At the SevenNet-l3i5 (machine-learned potential) level, Mo2W3Ni [Amm2] (at 8 GPa) shows a volume of 14.9 Å³/atom.